First-principles data

* hexagonal CaTe (space group P6_3/mmc), P = 1.5 GPa, initial structure: wurtzite: PET-OMat-S+D3(BJ) (machine-learned potential) enthalpy relative to the NiAs-type phase 215.3 meV atom⁻¹